1. aqueous cleavage of the Zn-O bond of Zn(OH)(H2O)2-OIn(OH)2(H2O) (a cluster model of an oxide of In, Ga, Zn or Sn, such as IGZO or ITO) by HF with H3O⁺, 1 M preassembled etchant plus 3 more explicit water molecules, initial binding of the incoming ligand at the metal, not the lowest channel identified: PBE0-D3(BJ)/SMD//B3LYP-D4 (remark: this method missed its lab check; the metal has fewer neighbors than in many solids, so may react far more easily than its film; the metal may hold too few waters; ωB97M-V's barriers on metals are below measured ones; forms with a further bridge, which can be much lower, were left out) Gibbs energy of activation at 25 °C taken as the largest increase from the reactants or any preceding minimum 20.0 kJ/mol
2. 4H-silicon carbide, beryllium incorporated on the silicon sublattice adjacent to magnesium incorporated on the silicon sublattice (Be_Si–Mg_Si), both defects at cubic (k) sites of the Si sublattice, net magnetic moment 0 μB at q = -2 and 1 μB at q = -3, not the lowest-energy form but a metastable one at q = -3: HSE06 + one-dimensional multiphonon theory (remark: the spin is unsure; the pair isn't bound at some charges; such values missed their lab check badly, and real capture can be far faster) direct nonradiative multiphonon electron capture cross section at T = 300 K, initial charge state -2 1.1e-21 cm², direct nonradiative multiphonon electron capture cross section at T = 150 K, initial charge state -2 2.5e-23 cm², direct nonradiative multiphonon electron capture cross section at T = 450 K, initial charge state -2 9.3e-21 cm², electron capture coefficient Cn at 300 K by direct multiphonon capture, initial charge state -2 2.1e-14 cm³/s, thermal activation energy of σn near 300 K, electron capture at q = -2 0.14 eV
3. amorphous SiO2 with 4.1 OH per nm², C atom (in C5H13O2Si; bonded to 3 H and O; one of 2 alike) of the adsorbed product of the step O-H* + Si(nPr)(OMe)3 → O-Si(nPr)(OMe)2* + MeOH, coverage 0.69 per nm²: HSE06 ΔSCF on r2SCAN+rVV10 geometries (remark: not checked against measurements; one small patch, and a learned potential made the glass; the surface is metastable, as it has a lower form; the product may have lower forms) core-level C 1s binding-energy shift (relative to C bonded to 3 H and O in gaseous Si(nPr)(OMe)3, a mean over 3 such atoms) 0.37 eV
4. (0001) surface of β-Si3N4 bearing 6.0 NH2 and 6.0 NH per square nanometer, gain peak (mostly the bend of NH bonded to two Si; the lower in wavenumber of 2 such) in the infrared difference spectrum (after less before, reacting groups only, field normal to the surface, 20 cm-1 line width) of the step N-H* + SiCl4 → N-SiCl3* + HCl, 1.5 nm² surface cell: r2SCAN+rVV10 (remark: not checked against measurements; the product may have lower forms) integrated absorption intensity A gained per cell, as for one IR line of equal height 9.9 km/mol
5. HfO2(-111) (monoclinic, hydroxylated, 2.3 terminal OH nm⁻² + 2.3 bridging OH nm⁻²), Cl atom (in Cl3HMoO; bonded to Mo) of the adsorbed product of the step O-MoCl4* + H2O → O-MoCl3(OH)* + HCl (earlier: MoCl5 binds at O-H and loses Cl as HCl), adsorbate coverage of 0.76 per nm²: r2SCAN ΔSCF on r2SCAN+rVV10 geometries (remark: its lab check passed, but had no case like this; the product may have lower forms) Cl 2p3/2 BE (vs. E_vac of the adsorbate-free surface, one-point calibration to experiment) 203.67 eV
6. amorphous In-Ga-Zn-O (In:Ga:Zn = 3:1:1), O atom (bonded to 1 In, 1 Ga and 1 Zn at 1.83 to 2.08 Å), melt-quench model no. 8, without defects: HSE06 on r2SCAN geometries (remark: such values missed their lab check; a learned potential made the glass) ¹⁷O C_Q 4.91 MHz
7. tungsten disulfide, W recoil, 2H structure, 6-fold S coordination, 150 atoms per simulation cell, 0 K, r2SCAN+rVV10 lattice, initial velocity ≈3° from [0001] and 48° from one of the atom's outgoing bond vectors, along a line missing the S 4.7 Å ahead by 0.2 Å, single 15.7 eV recoil event: DFT-r2SCAN (remark: not checked against measurements; run without spin, though a magnetic state lies lower) stored defect energy after relaxation 8.28 eV
8. wurtzite gallium nitride, rhodium incorporated on the gallium sublattice (Rh_Ga), charge 0, spin 1, about C3v symmetry, nucleus: N with 3 Ga at 1.92 to 1.95 Å and 1 Rh at 2.07 Å, 2.07 Å from the atom with the most spin, mean of 3 alike: DFT-HSE06 isotropic ¹⁴N hfcc 12.8 MHz, ¹⁴N dipolar HFCC A_dip (A∥ = A_iso + 2A_dip) 3.36 MHz, ¹⁴N quadrupole coupling constant e²qQ/h 0.51 MHz, ηQ 0.06, Voronoi spin population of the atom 0.182 electrons, s-orbital spin population in the atom's PAW sphere 0.010 electrons
9. sapphire (aluminum oxide), gallium incorporated on the aluminum sublattice adjacent to nitrogen incorporated on the oxygen sublattice (Ga_Al–N_O), C1 geometry, q = -1: DFT-r2SCAN mean separation of the defect's nitrogen atom from 2 neighbouring aluminum atoms 1.850 Å, total spin moment m_spin 0 Bohr magnetons
10. individual Al adatom at the Rh(111) B-step with triangular microfacets: transition-state theory on r2SCAN+rVV10 with PBEsol's prefactor (remark: this method missed its lab check on barriers; the slab's magnetism may be an artefact) edge-diffusion jump rate per path along the base of the step at 25 °C 4.1e+07 s⁻¹, edge-diffusion jump rate per path along the base of the step at 100 °C 3.9e+08 s⁻¹, edge-diffusion jump rate per path along the base of the step at 250 °C 5.1e+09 s⁻¹, edge-diffusion jump rate per path along the base of the step at 400 °C 2.1e+10 s⁻¹
11. reaction Si2H6* + Br* -> SiH3SiH2* + HBr* on silicon-terminated NbSi2(10-12) precovered with 6.5 Br/nm², supercell area of 1.53 nm²: rev-vdW-DF2 (remark: the barrier may be too high, as the path starts above the reactants' lowest state; the surface itself rearranges; the layer rearranges into a higher form than its reference, and a lower one may exist) stretched Si-H bond length in the TS geometry (bond breaking) 1.96 Å, H-Br bond length in the transition state (forming bond) 1.71 Å, ν‡ (magnitude of the imaginary frequency, fixed slab) 687 cm-1, Bader charge on the adsorbate in the transition state (net) -0.27 e, ZPE(TS) − ZPE(reactant state) -0.14 eV
12. amorphous In-Zn oxide (In:Zn = 1:5), O atom (neighbours Zn at 1.95 Å (which has 4 O), Zn at 1.96 Å (4 O), Zn at 1.96 Å (4 O), Zn at 1.99 Å (4 O)), defect-free, quenched sample 1, rearranged to a lower form, 1 eV broadening, energy scale calibrated to ZnO's measured peak: LAK with a full core hole on r2SCAN geometries (remark: not checked against measurements; a learned potential made the glass) absolute height of the 1st of 2 peaks in the oxygen K-edge absorption spectrum 1.10 Mb, O K-edge XAS intensity at the top of peak 2 of 2 (as a cross section) 0.42 Mb
13. a single Au adatom on Co(0001) under 3% of biaxial tension: transition-state theory on r2SCAN+rVV10 with RPBE's prefactor (remark: not checked against measurements; only a scale, as the barrier is under 3 kT) hop frequency per pathway in the easiest direction at 250 °C 8e+10 s⁻¹, hop frequency per pathway in the easiest direction at 400 °C 1.4e+11 s⁻¹
14. amorphous In-Zn oxide (In:Zn = 5:1), 12 Zn atoms, defect-free, quenched sample 3: DFT-r2SCAN (remark: not checked against measurements; a learned potential made the glass) mean initial-state Zn 1s BE shift of the 8 atoms with 4 O nearest neighbors (vs. the overall Zn mean) -0.03 eV, mean initial-state Zn 1s BE shift of the 4 atoms with 5 O nearest neighbors (vs. the overall Zn mean) 0.06 eV
15. H-passivated diamond(111), reaction SiH3(g) + H* → SiH4(g) (abstraction by a radical) at a surface C atom, 0.88 nm² supercell: r2SCAN+rVV10 Bader partial charge of the reacting carbon atom at the transition state -0.09 e, Bader partial charge of the reacting hydrogen atom at the transition state -0.46 e, Bader partial charge of the reacting silicon atom at the transition state 2.52 e
16. Co(CH2CHCH)/CoSi2(110) with mixed Co/Si termination: rev-vdW-DF2 (remark: this method missed its lab check; some starts fell apart, so it may be short-lived) formation energy referenced to solid Co and gas-phase CH4 and H2 1.79 eV